compound, space group, system, theory, vacuum work function [eV]
Ga₃Ba₃Si (101) surface, "Imm2, No. 44", "half a plane of Ba termination above Ga, Ba and Si", r²SCAN, 2.17